First-principles data

We ran r2SCAN+rVV10 on trigonal ordered Mg0.5Cd0.5Se0.5S0.5 [P3m1] and found that its mean Bader charge (Mg) is 1.67 e, its mean Bader charge (Cd) is 0.83 e, its mean Bader charge (Se) is -1.02 e and its mean Bader charge (S) is -1.48 e.
When monoclinic Zr2HfSc3N6 [C2/m] is calculated with DFT-r2SCAN, the unscreened plasma energy of free electrons is 6.35 eV, the least unscreened plasma energy over polarisations is 6.25 eV, the lowest plasmon is 2.43 eV, the width of clear window above plasmon is 0.40 eV, the plasmonic quality −ε1/ε2 at 633 nm is 4.6 and the sunlight absorbed by an opaque piece is 29 %.
When triclinic CuMn2P3O12 [P-1] is calculated with r2SCAN+U, the mean electron mass is 14.00 m_e.
When orthorhombic AlPt2Sc2 [Immm] is calculated with DFT-r2SCAN, the bulk modulus is 140 GPa.
We ran DFT-r2SCAN on tetragonal PdFeNb2 [P4/mmm] and found that its electrons per atom (filled shells, Nb 4d) is 4.3, its band centre from the Fermi level (filled shells, Nb 4d) is -2.39 eV, its electrons per atom (filled shells, Fe 3d) is 6.7, its band centre from the Fermi level (filled shells, Fe 3d) is -2.25 eV, its electrons per atom (filled shells, Pd 4d) is 9.2 and its band centre from the Fermi level (filled shells, Pd 4d) is -3.59 eV.
When rhombohedral GaCu2PdSc4 [R-3m] is calculated with DFT-r2SCAN, the energy of formation is -0.54 eV/atom.
We ran r2SCAN+U shifted to the HSE06 gap on triclinic Cr7P6O24 [P-1] and found that its theoretical onset above band gap is 0.51 eV, its onset of direct absorption at 10 per μm is 5.54 eV, its direct absorption at 589 nm is 0.00 per μm and its efficiency of an ideal solar cell 0.5 μm thick by direct absorption is 6.6 %.
We ran DFT-r2SCAN on hexagonal Ga3IrCo2Zr3 [P-62m] and found that its largest spin moment within a sphere is 1.05 μB, its mean spin splitting in the top 1 eV of filled states is 0.013 eV, its mean spin splitting in the bottom 1 eV of empty states is 0.006 eV, its largest spin polarisation of a current is 0.0 % and its best other order less best altermagnet is 14 meV per magnetic atom.
We ran DFT-r2SCAN on orthorhombic CoGe2 [Pnnm] and found that its mean Bader charge (Co) is -0.16 e and its mean Bader charge (Ge) is 0.08 e.
When Sc3Ni4 [R-3] is calculated with DFT-r2SCAN, the resistivity times mean free path along worst axis is 22.3 ×10⁻¹⁶ Ω m².
We ran DFT-r2SCAN on tetragonal RuMgSbO6 [P4_2nm] and found that its energy above hull is 40 meV/atom, its cohesive energy is 4.77 eV/atom, its density is 5.77 g/cm³ and its formation energy with spin-orbit coupling is -1.697 eV/atom.
When orthorhombic Sc3BC3 [Cmcm] is calculated with DFT-r2SCAN, the nearest neighbours (B–C) is 1.45 Å and the nearest neighbours (Sc–C) is 2.17 Å.